Calculated properties

The (211) surface of Th<sub>2</sub>Rh<sub>2</sub>Cd [P4/mbm] was studied in r2SCAN+rVV10, where its workfunction equals 3.38 eV. Within r2SCAN+rVV10, the (110) surface of CaIn [Pm-3m] is found to have a workfunction of 3.21 eV. The (111) surface of ruthenium arsenide (RuAs) [Pnma] was studied in r2SCAN, where its workfunction equals 4.57 eV. The (112) surface of ZrTi<sub>2</sub>Ni [Cmcm] (spin-paired calculation) was studied in r2SCAN, where its workfunction equals 3.97 eV. The (116) surface of HfNi<sub>2</sub>ZnAl<sub>4</sub> [I4/mmm] (spin-paired calculation) was studied in r2SCAN, where its workfunction equals 4.22 eV. Within r2SCAN, the (103) surface of Er<sub>3</sub>TlS [Pnma] is found to have a workfunction of 3.27 eV. Within r2SCAN+rVV10, the (0001) surface of Li<sub>3</sub>Sn<sub>4</sub>Se<sub>8</sub> [R-3m] is found to have a workfunction of 3.56 eV. The (001) surface of Sr2CoO4 [I4/mmm] was studied in r2SCAN, where its workfunction equals 3.12 eV.